First-principles data

CMoNNb (space group R3m), at a pressure of 5 GPa
functional: r²SCAN
density of states within about 0.2 eV of the Fermi level: 0.366 states/eV per atom
mean Fermi velocity: 5.469 10⁵ m/s

HgIn$_{4}$SSb$_{4}$ (space group R3m), +2% strain along [1-100], no Poisson relaxation
functional: HSE12
calculated smallest direct gap: 0.373 eV
energy relative to the unstrained cell: 2.359 meV/atom
uniaxial stress, positive in tension: 1.102 GPa

CdNi$_{2}$Si$_{2}$ (space group I4/mmm)
functional: GGA-PBEsol
energy of formation: -0.21 eV/atom

FScSe (space group C2/m), fixed InSeF cell
functional: HSE06+D3(BJ)
remark: without LO-TO splitting
top optical phonon: 423 cm-1